{"compound": "amorphous indium gallium zinc oxide with an atomic ratio of In:Ga:Zn = 1:4:1", "system": "O atom (bonded to 3 Ga; 3.06 Å from the defect) at an O vacancy (charge 0; the missing O was bonded to 3 In and 1 Ga; nearest metals Ga at 1.6 Å, In at 1.8 Å, In at 2.6 Å, In at 2.7 Å and Ga at 3.2 Å)", "method": "LAK on r2SCAN geometries", "remark": "such values missed their lab check; a learned potential made the glass", "¹⁷O QCC (C_Q) [MHz]": 4.64}
{"compound": "adsorbed SiH₂I on the Si-terminated (111) surface of C54-phase TiSi₂ at a preadsorbed Si coverage of 8.8 atoms nm⁻²", "system": "surface cell area 1.36 nm²", "method": "rev-vdW-DF2", "shortest bond from adsorbate Si to surface Si [angstrom]": 2.33, "Si-H bond length of the adsorbed species [angstrom]": 1.49, "Si-I bond length of the adsorbed species [angstrom]": 2.47}
{"compound": "amorphous gallium zinc oxide with an atomic Ga:Zn ratio of 1:1", "system": "Ga atom (neighbours O at 1.79, 1.83, 1.90 and 1.93 Å; nearest metal Ga at 2.91 Å), non-defective cell, melt-quench realization 4", "method": "LAK ΔSCF on r2SCAN geometries", "remark": "not checked against measurements; a learned potential made the glass", "ΔEB(Ga 2p) with respect to the pristine-film Ga average [eV]": -0.02}
{"compound": "WO₃", "space_group": "#14", "system": "platinum at an interstitial site", "method": "DD-RSH-CAM", "remark": "a lower state may be missing; spin-orbit coupling matters here, and is left out; less sure for a partly filled d or f shell; this method missed its lab check", "trap level Et − Ev (4+/2+) [eV]": 2.16, "trap depth Ec − Et (4+/2+) [eV]": 1.70}
{"compound": "diamond cubic Si", "system": "substitutional aluminum complexed with substitutional gallium, overall spin moment 0 μB when the defect charge is 0, 1 μB when it is -1", "method": "HISS", "generalized coordinate change ΔQ, charge states 0/-1 [amu^½ Å]": 2.36, "max. atomic displacement, 0/-1 [angstrom]": 0.26}
{"compound": "bare hexagonal La2O3(0001)", "system": "ordered monolayer of the amine C12H27N (R-NH2 → RNH2*, R = dodecyl), 2.99 molecules per nm², 2 per cell", "method": "rev-vdW-DF2", "remark": "this kind of calculation missed its lab check", "monolayer thickness (top atom of the uncoated surface to top atom of the molecules, excluding H) [angstrom]": 9.8}
{"compound": "substitutional chlorine impurity (Cl_O) in amorphous InGaZnO₄", "system": "O site, original bond lengths 1.83 Å (Ga), 1.93 Å (Zn), 1.96 Å (Zn), Fermi energy at the CBM, relative to ½Cl₂ and ½O₂", "method": "HISS", "remark": "a learned potential made the glass; not checked against measurements; one site in one model; includes a lasting rearrangement of the glass", "ΔEf (charge +1) [eV]": 0.62}
{"compound": "clean Ti(0001) surface", "system": "O atom (in C5HF4O2; bonded to C, and to 3 Ti of the surface; one of 2 alike) of reacted hexafluoroacetylacetone (enol) (split into C5HF4O2 (on Ti), 2 × F (on Ti) and H (on Ti)), adsorbed at an areal density of 0.84/nm²", "method": "r2SCAN ΔSCF on r2SCAN+rVV10 geometries", "remark": "its lab check passed, but had no case like this; other products may be lower", "O 1s binding energy (referenced to the Fermi level, calibrated to one measured line) [eV]": 532.70}
{"compound": "β-Ga2O3", "space_group": "C2/m", "system": "Li on Ga's site next to Zr on Ga's site, charge 0, spin 1/2, on the Ga site with 4 O at a mean 1.84 Å and the Ga site with 6 O at a mean 2.00 Å, about C1 symmetry, nucleus: O with 3 Ga at 1.85 to 2.00 Å, 2.49 Å from the atom with the most spin", "method": "r2SCAN on HSE06 geometries", "eQV_zz/h at the ¹⁷O nucleus [MHz]": 2.60, "Voronoi spin population of the atom [electrons]": 0.169}
{"compound": "polar orthorhombic (Pca2_1) ZrO₂, Y on 3.12% of cation sites, Gd on 3.12% of cation sites, compensating O vacancies on 1.56% of O sites", "system": "stress-free, single Zr₃₀YGdO₆₃ special quasirandom structure, lowest-barrier path found without constraints for polarization reversal in 32 formula units", "method": "PBEsol", "remark": "not checked against measurements", "polarisation switching barrier [meV per formula unit]": 28.4}
{"compound": "MoSi₂", "space_group": "#139", "system": "vacancy-mediated iron diffusion, on the Mo sublattice, in a pair with one Mo vacancy", "method": "r2SCAN", "remark": "not checked against measurements; an upper bound; activation energies built on it missed their lab check", "in-plane migration barrier, (001) plane [eV]": 6.34, "upper bound on the migration barrier for three-dimensional diffusion [eV]": 7.36, "E_saddle,max (solute hops) − E_min (solute–vacancy pair) [eV]": 4.20}
{"compound": "Al₃Pd₂", "space_group": "#164", "system": "freestanding [101̄0]-oriented nanowire, 0.64 nm in diameter,, modeled as a periodic Al₉Pd₆ cell of 15 atoms", "method": "r2SCAN", "remark": "partly reconstructed from the ideal cut", "density of states at the Fermi level [states/(eV atom)]": 0.477}
{"compound": "antipolar o-Hf₀.₅Zr₀.₅O₂ (Pbca) with uncompensated V_O on 1.56% of O sites", "system": "on a (111) polar-phase template at +2% epitaxial strain, in its own energetically favored orientation, one Hf₁₆Zr₁₆O₆₃ quasirandom configuration", "method": "LDA", "remark": "not checked against measurements", "energy relative to the polar orthorhombic Pca2_1 film [meV per formula unit]": -10.0}
{"compound": "the reaction Ru(CH2CHCH2)2(cod)* → Ru(CH2CHCH2)(CH2CHCH)(cod)* + H* on Ru(0001) precovered with 10.1 H per nm²", "system": "1.59 nm² cell, cod: 1,5-cyclooctadiene", "method": "harmonic transition-state theory on optB88-vdW//rev-vdW-DF2", "remark": "the same calculation in rev-vdW-DF2 missed its lab check on clean surfaces' barriers; the search may have missed a lower arrangement of the layer; the barrier may be too low, as DFT didn't follow the whole path; may be too fast, as any rise to the separated fragments isn't counted", "decadic logarithm of the forward rate coefficient in s⁻¹ at 200 °C": 9.4, "decadic logarithm of the forward rate coefficient in s⁻¹ at 300 °C": 9.9, "decadic logarithm of the forward rate coefficient in s⁻¹ at 400 °C": 10.2}
{"compound": "bilayer of GaSe-type GaInSe2 (Se-Ga-In-Se from the bottom) on SnSe2 in AbC BaaB stacking", "system": "stacking listed bottom to top, anions in uppercase, layers strained to a common in-plane lattice constant", "method": "optB86b-vdW", "remark": "not checked against measurements", "VBM energy with the top-side vacuum level set to zero [eV]": -6.083, "E_CBM − E_vac (top side) [eV]": -5.687}
{"compound": "HfZrO4", "space_group": "Pc", "system": "Al on Zr's site next to Y on Hf's site, polar orthorhombic phase, Hf and Zr in alternate (001) planes, charge -1, spin 1/2, about C1 symmetry, nucleus: Al with 6 O at 1.92 to 2.01 Å, part of the defect, 1.92 Å from the atom with the most spin", "method": "HSE06", "remark": "this charge is never the stable one", "²⁷Al CQ [MHz]": 3.27, "quadrupole asymmetry parameter": 0.83, "Voronoi spin population of the atom [electrons]": -0.008, "s contribution to the site's PAW-sphere spin magnetisation [electrons]": -0.003, "PAW-sphere p spin population of the atom [electrons]": -0.005, "Nd↑ − Nd↓ in the atom's PAW sphere [electrons]": -0.001}
{"compound": "4H-SiC", "system": "silicon-site scandium complexed with fluorine at an interstitial site, 4H polytype, charge 0, on the C site with 4 Si at 1.89 Å and the Si site with 4 C at 1.88 to 1.89 Å, atom: Sc with 1 F at 1.87 Å, 4 C at 2.08 to 2.20 Å and 3 Si at 2.58 to 2.59 Å, part of the defect", "method": "r2SCAN", "QTAIM atomic charge of Sc in the ground state [e]": 1.68}
{"compound": "cubic Y2O3", "space_group": "Ia-3", "system": "Hf on Y's site next to a vacancy of O, charge 0, spin 1/2, on the Y site with 6 O at a mean 2.28 Å, about C1 symmetry, nucleus: O with 4 Y at 2.22 to 2.29 Å, 4.28 Å from the atom with the most spin", "method": "r2SCAN on HSE06 geometries", "eQV_zz/h at the ¹⁷O nucleus [MHz]": -0.86, "Voronoi spin population of the atom [electrons]": 0.052}
{"compound": "the aqueous cleavage of the B-O bond of B(OH)F-OSi(OH)3 (a cluster model of borosilicate glass) by water (helped by H3PO4)", "system": "3 further explicit waters, etchant at 1 mol/L, associative path", "method": "PBE0-D3(BJ)/SMD//B3LYP-D4", "remark": "this method missed its lab check", "G_rel of the 3rd TS (H transfer, T = 25 °C, zero at separated reactants) [kJ mol⁻¹]": 23.9, "free energy of adduct intermediate IM3 with respect to the isolated reactants at 25 °C [kJ mol⁻¹]": 18.8}
{"compound": "InP", "space_group": "#216", "system": "F_i at the In-terminated core of the 90° Shockley partial, Burgers vector 1/6⟨112⟩, line along ⟨110⟩, glide plane (111), core structure: glide set, with the double-period reconstruction, one defect per 16.7 Å of line", "method": "dielectric-dependent r2SCAN hybrid on r2SCAN geometries", "remark": "the same calculation in r2SCAN missed its lab check in Si; includes the potential of a charged line, which depends on the cell", "binding energy of the defect to the dislocation, positive for attraction, Fermi level 64% of the way from VBM to CBM, charge state +1 at the core vs -1 in the bulk [eV]": 1.25}
{"compound": "AlN (0001) face with adsorbed fluorine (F/top-layer Al atomic ratio = 0.75)", "system": "S atom (bonded to 2 H, and to Al of the surface; donating 2 H bonds to F) of intact adsorbed H2S, adsorbed at an areal density of 1.00/nm²", "method": "PBEsol ΔSCF on r2SCAN+rVV10 geometries", "remark": "not checked against measurements; the slab has an unscreened polarization field; a bond of the surface opens", "shift in S 2p3/2 core ionisation energy relative to sulfur attached to 2 H in H₂S gas [eV]": -0.14}
{"compound": "NH₂- and NH-containing a-Si₃N₄ in a rearranged atomic configuration", "system": "recoil ejection of N from the surface, one trajectory with 11.79 eV imparted along the outward normal to N lying 2.80 Å below the uppermost atom and held to the surface by 3 N-Si bonds, 1.16 nm² surface cell at 0 K", "method": "r2SCAN molecular dynamics", "remark": "a learned potential made the glass", "m(N) within the atomic spheres at t = 74.35 fs [μ_B]": 1.91}
{"compound": "isolated system of one neutral aluminum atom and one neutral osmium atom", "system": "lowest-energy state found, zero impact parameter, as a function of c.m. collision energy", "method": "scalar-relativistic CCSD(T)", "remark": "not checked against measurements; lacks spin-orbit coupling, which matters here", "closest-approach distance at 30 eV [angstrom]": 1.298, "closest-approach distance at 100 eV [angstrom]": 1.027}
{"compound": "the gas-phase addition Mo((CH3)3CN)2Cl2 + Si2H6 → Mo(SiH3NC(CH3)3)((CH3)3CN)(SiH3)Cl2", "method": "transition-state theory with Eckart tunneling on PW6B95-D3(BJ)//ωB97X-D3(BJ)", "remark": "not checked against measurements; may be far slower at low pressure", "decadic logarithm of the reaction rate constant in cm³ per molecule per second at 100 °C in the high-pressure limit": -29.1, "decadic logarithm of the reaction rate constant in cm³ per molecule per second at 200 °C in the high-pressure limit": -26.3, "decadic logarithm of the reaction rate constant in cm³ per molecule per second at 300 °C in the high-pressure limit": -24.4, "decadic logarithm of the reaction rate constant in cm³ per molecule per second at 400 °C in the high-pressure limit": -23.0}
{"compound": "supported Ni4 cluster on the bare (101̄0) facet of ZnO in the wurtzite (B4) structure", "system": "lowest-energy structure found, unreacted with the surface", "method": "rev-vdW-DF2", "remark": "the same calculation in r2SCAN+rVV10 missed its lab check; the intact adatom is only metastable; a cluster changed between flat and heaped in this method; the flat form isn't level", "cluster binding energy per atom vs. separated adatoms on the surface (positive = bound) [eV]": 0.79}
{"compound": "thermal ALD of copper on Cu(111) from Cu(hexafluoroacetylacetonate)(1,5-cyclooctadiene) with CH₃CH₂OH as co-reactant", "system": "doses: 10 Pa for 2 s then 100 Pa for 10 s, with 5 s purges, cod: 1,5-cyclooctadiene, hfac: hexafluoroacetylacetonate", "method": "a mean-field microkinetic model on optB88-vdW//rev-vdW-DF2 (worse than guessing on published processes)", "remark": "this model missed its lab check; the precursor already loosens a ligand as it lands; the model has no sink for the precursor's carbon, so any that stays limits growth; no growth of Cu, with solid C favoured; that may be false, as this functional puts deposition too far uphill", "net Cu deposition per ALD cycle at 300 °C [atoms/nm²]": 0.039, "net Cu deposition per ALD cycle at 400 °C [atoms/nm²]": 0.00}
{"compound": "argutite (GeO₂)", "system": "germanium-site aluminum complexed with oxygen-site fluorine, charge 0, atom: Al with 5 O at 1.82 to 1.90 Å and 1 F at 1.94 Å, part of the defect", "method": "r2SCAN ΔSCF", "remark": "such values missed their lab check, which had only other elements", "Al 2p XPS chemical shift vs. Al on the Ge site (q = -1) [eV]": 0.74, "initial-state Al 2p binding-energy shift with respect to the Al_Ge defect with charge -1 [eV]": 0.70, "core-hole screening contribution to the Al 2p binding-energy shift with respect to substitutional Al_Ge with charge -1 [eV]": 0.04}
{"compound": "α-SiO₂(0001) (quartz) with 9.7 geminal Si–OH groups per nm²", "system": "surface O atom (bonded to Si, and to Si of the adsorbate; accepting an H bond from O; 0.1 Å above the adsorbate-free surface's top heavy atom) beside the adsorbed product of the step O-H* + SiH3(NiPr2) → O-SiH3* + HNiPr2, adsorbed at an areal density of 0.70/nm²", "method": "HSE06 ΔSCF on r2SCAN+rVV10 geometries", "remark": "its lab check passed, but had no case like this; the product may have lower forms", "O 1s core-level binding energy (CLBE, from the surface's pre-adsorption vacuum level, aligned to one measured peak) [eV]": 538.10, "O 1s CLS relative to the substrate component [eV]": 0.12}
{"compound": "wet-etch step in which water, helped by NH₃, breaks the Si-Si bond of Si(OH)F-Si on an edge of a ten-atom silicon cluster terminated by H (cluster model of the (100) Si face)", "system": "3 additional explicit water molecules, 1 M etchant, associative mechanism", "method": "r2SCAN-D4/SMD//B3LYP-D4", "remark": "this method missed its lab check", "G(reactant complex) − G(separated reactants) at 25 °C [kJ mol⁻¹]": -7.5, "G(TS1) − G(separated reactants) for Si–O bond formation with H transfer at 25 °C [kJ mol⁻¹]": 36.4, "free-energy difference at 25 °C (first intermediate, an adduct, minus separated reactants) [kJ mol⁻¹]": 1.8, "Gibbs free energy ΔG at 25 °C of the second transition state, in which the Si–Si bond breaks, referenced to infinitely separated reactants [kJ mol⁻¹]": 27.0, "Gibbs energy of the 2nd intermediate with respect to the infinitely separated reactants at 25 °C (bond ruptured, new group attached to the centre) [kJ mol⁻¹]": -7.1, "G_rel of the 3rd TS (H transfer, T = 25 °C, zero at separated reactants) [kJ mol⁻¹]": -7.6}
{"compound": "amorphous In-Ga-Zn oxide (In:Ga:Zn = 2:3:1)", "system": "nearest metal to an H on metal at an O vacancy holding one H (charge -1; with two electrons trapped on metals)", "method": "LAK on r2SCAN geometries", "remark": "such values missed their lab check; a learned potential made the glass; most sites may ionize in a larger cell; some sites aren't minima in HSE06; some sites include a lasting rearrangement of the glass; most sites are probably less stable than at charge +1", "absolute ⁷¹Ga C_Q (mean of 21 sites where that metal is Ga) [MHz]": 21.7, "⁷¹Ga nuclear quadrupole coupling constant C_Q (smallest absolute value, 21 sites with Ga in that position) [MHz]": 7.8, "maximum absolute ⁷¹Ga quadrupolar coupling constant C_Q among 21 sites where that atom is Ga [MHz]": 37.7, "1σ width of the distribution of ⁷¹Ga quadrupolar coupling magnitudes C_Q over 21 sites where that atom is gallium [MHz]": 8.5, "mean absolute ⁷¹Ga quadrupolar coupling constant C_Q for the 11 GaO_3H_1 sites [MHz]": 24.9, "mean absolute ⁷¹Ga quadrupolar coupling constant C_Q for the 10 GaO_4H_1 sites [MHz]": 18.3}
{"compound": "In(CH₃)₂(NH₂) + NH₃ → In(CH₃)(NH₂)₂ + CH₄ TS (protolysis, gas phase)", "system": "on the singlet potential energy surface", "method": "ωB97X-D3(BJ)", "distance between the In and C atoms of the bond being broken [angstrom]": 2.46, "Mayer bond order of the breaking In–C bond": 0.49, "distance between the H and N atoms of the bond being broken [angstrom]": 1.32, "Mayer bond order of the breaking H–N bond": 0.42, "length of the forming In–N bond [angstrom]": 2.19, "Mayer bond order of the incipient In···N bond": 0.56}
{"compound": "Janus monolayer of SnS-type Pb₂SeTe with the PbSe half above and the PbTe half below", "system": "polar displacement along the zigzag axis, polar-form lattice", "method": "r2SCAN+rVV10", "remark": "not checked against measurements", "total energy with respect to the polar structure [meV per 4-atom cell]": 5.43}